{"formula": "w-aluminum nitride", "case": "scandium–vacancy complex (Sc_Al–V_N), charge -2, spin 1/2, about C1 symmetry, nucleus: Al with 3 N at 1.95 to 1.97 Å, 2.81 Å from the atom with the most spin", "xc": "r2SCAN on HSE06 geometries", "²⁷Al CQ [MHz]": -8.02, "Voronoi spin population of the atom [electrons]": 0.129}